Calculated properties

r²SCAN run on BaCa₂LaMnFeNb₂O₁₂ [Cc] finished: G = 69 GPa, elastic modulus = 176 GPa
r2SCAN+U run on LiFeP₂O₇ (lithium iron(III) pyrophosphate) [P1] finished: G = 37 GPa, elastic modulus = 96 GPa
r2SCAN+U run on Co₂MnWO₆ [R3] finished: G = 56 GPa, elastic modulus = 151 GPa
r²SCAN run on FeB (iron monoboride) [Cmcm] finished: G = 179 GPa, elastic modulus = 436 GPa; vs observed: FeB (Pnma): Young's modulus 343 GPa (298 K)
r²SCAN run on YScAl2O3N2 [Cmcm] finished: G = 120 GPa, elastic modulus = 303 GPa
r²SCAN run on NaSr₂Se [P4/nmm] finished: G = 12 GPa, elastic modulus = 30 GPa
PBEsol run on Nb₁₆CrAl₇C₈ [P6̄m2] finished: G = 114 GPa, elastic modulus = 282 GPa
r²SCAN run on Pa2AsS [R-3m] finished: G = 51 GPa, elastic modulus = 134 GPa